At the GGA-PBEsol level, Al2NP (space group P3m1, #156) shows an E_form of -0.71 eV per atom.
According to PET-OMat-S (machine-learned potential), NbSiC2 (space group P63mc) (remark: without LO-TO splitting) has a top zone-centre optical mode of 695 1/cm.
At the GGA-PBE level, zinc-blende GaN (space group F-43m) (+1.6% uniaxial strain along [001]) shows a density of 5.876 g/cm3, a ⟨dNN⟩ of 1.974 Å, a shortest Ga–neighbor distance in the first coordination shell of 1.974 Å, a maximum first-shell Ga–neighbour separation r_max of 1.974 Å and a mean transverse normal strain of -0.529 %. As measured, unstrained GaN (zincblende, F-43m) has a density of 6.095 g/cm³.
At the Stillinger-Weber (force field) level, Zn5Se2Te3 (space group I-4m2) shows a min. optical phonon freq. at Γ (imag. as negative) of 52.26 1/cm.
According to rigid-ion Morse (force field), BaCaZr2O6 (space group P4/mmm, #123) has a min. optical phonon freq. at Γ (imag. as negative) of -84.53 1/cm.
According to revTPSS, LaAlSi2O7 (space group C2, #5) has a computed direct gap Eg,dir of 4.822 eV.
At the HSE level, Pb2ZrTiO6 (space group R3m) shows a computed bandgap energy of 4.16 eV.
According to TPSS, YLuSi2O7 (space group C2) has a computed direct gap Eg,dir of 5.062 eV.
At the GGA-PBE level, half-Heusler TaFeSb (space group F-43m, #216) (under uniaxial strain of +3% in the [110] direction, other dimensions fixed) (remark: without LO-TO splitting) shows a top zone-centre optical mode of 258 1/cm.
According to PBE+D3(BJ), monoclinic BaBiO3 (space group C2/m) (+1% biaxial strain in the (100) plane) has a N(E) within ~0.2 eV of EF of 0.047 states/eV per atom, a strain energy per atom of 2.321 meV/atom and a mean in-plane stress (negative in compression) of 2.135 GPa.
At the PET-OMAD-S (machine-learned potential) level, VPt2Si3 (space group Pmc21, #26) (under biaxial strain of -1.2% in the (001) plane) shows a strain energy per atom of 4.697 meV/atom and a mean in-plane stress (negative in compression) of -4.521 GPa.
According to GGA-PBE, CuAuTe (space group Cmcm) has a min. optical phonon freq. at Γ (imag. as negative) of 13.08 1/cm.
At the PBE+D3(BJ) level, GaTe (space group P63/mmc, #194) (at the lattice parameters of GaSe) shows an elastic tensor component C33 of 126.6 GPa, an elastic tensor component C44 of 26.13 GPa and a ν_VRH of 0.298.
At the r²SCAN level, ordered In0.625Al0.375N (space group C2/m, #12) (C2/m-ordered, unlike-pair fraction 58%) shows a ΔE relative to the C2/m ordered structure (50% unlike pairs) of 10.83 meV/atom.
At the PBE+D3(BJ) level, Bi3Te2O (space group P-3m1, #164) (remark: without LO-TO splitting) shows a top zone-centre optical mode of 284 1/cm.
According to GGA-PBEsol, Al3P2As (space group P3m1, #156) has an average volume per atom of 21.3 Å³/atom.
According to GGA-PBE, ordered Sn0.5Ge0.5 (space group P63mc, #186) has a min. optical phonon freq. at Γ (imag. as negative) of 37.79 1/cm.
At the SevenNet-l3i5 (machine-learned potential) level, rock salt ZrC shows an isotropic shear modulus μ (Hill approximation) of 149.8 GPa, an E_Hill of 367.5 GPa, an elastic tensor component C11 of 457.8 GPa, an elastic tensor component C12 of 106.8 GPa, an elastic tensor component C44 of 134.8 GPa and a ν_VRH of 0.226. Measurements on it find a shear modulus of 172 GPa (single crystal, 298 K), a Young's modulus of 388 GPa (polycrystal, 298 K), a C11 of 472 GPa (cubic, single crystal, 298 K), a C12 of 98.7 GPa (single crystal, 298 K, carbon-deficient, ZrC0.89 to ZrC0.94), a C44 of 159.3 GPa (cubic, single crystal, 298 K) and a Poisson's ratio of 0.19 (298 K).
According to HSE06@PBE, GaAlSeS (space group P3m1, #156) (under biaxial strain of +1.2% in the (0001) plane) has a computed bandgap energy of 1.84 eV.
At the GGA-PBE level, Lu2TaNbO8 (space group P2, #3) (under uniaxial strain of -2.25% in the [100] direction, other dimensions fixed) shows a harmonic mean of the directional hole effective masses of 1.833 m_0, a strain energy per atom of 6.419 meV/atom and a uniaxial stress (+ tensile, − compressive) of -7.106 GPa.
According to GGA-PBE, Ga4P2AsSb (space group Pm, #6) (remark: doubtful) has an isotropic shear modulus μ (Hill approximation) of 38.39 GPa, an E_Hill of 95.22 GPa, a ν_VRH of 0.240, a calculated Vickers hardness (empirical relation) of 5.797 GPa, a polycrystalline longitudinal elastic wave velocity vl of 4.893 km s⁻¹ and a transverse wave speed cT in a polycrystalline solid of 2.861 km s⁻¹.
According to HSE, CdSnO2 (space group Pm, #6) (at the lattice parameters of MgSnO2) has a computed direct gap Eg,dir of 1.179 eV.
At the GGA-PBEsol level, RhBi2 (space group P21/c, #14) ((001)-plane biaxial strain: +3%, cell clamped out of plane) shows a computed bandgap energy of 0.00 eV. When unstrained RhBi2 (phase not stated) is measured, the band gap is 0 eV (a metal, no gap).
According to GGA-PBEsol, MoOS (space group Cmmm, #65) has a N(E) within ~0.2 eV of EF of 0.451 states/eV per atom.
At the revPBE level, Ga3Sb2As (space group Imm2, #44) shows a computed bandgap energy of 0.00 eV.
According to GGA-PBE, LaAgSn2O6 (space group P4/mmm, #123) (at 8 GPa) has a density of 7.405 g/cm3.
According to MACE-MPA-0 (machine-learned potential), Co3Cu2 (space group P-3m1) (+2.4% uniaxial strain along [0001]) has a strain energy per atom of 5.141 meV/atom and a uniaxial stress (+ tensile, − compressive) of 5.973 GPa.
According to PBEsol+D3, GaS (space group P63/mmc) (started as NiAs type) has a N(E) within ~0.2 eV of EF of 0.288 states/eV per atom, a mean Fermi speed of 7.720 10⁵ m/s and an energy relative to the P63/mmc phase of 190.9 meV/atom.
According to rev-vdW-DF2, CdSnSe2 (space group P4mm, #99) has a mean Fermi speed of 4.194 10⁵ m/s.
At the HSE level, Mg3BiH3 (space group Pm-3m, #221) shows a computed direct gap Eg,dir of 2.198 eV.
At the DFT-LDA level, Ta3Ti3C4 (space group P3m1) shows a magnetic moment per atom of 0.00 Bohr magnetons per atom.
According to GGA-PBEsol, AuCuIn (space group F-43m, #216) has an average volume per atom of 19.6 Å³/atom.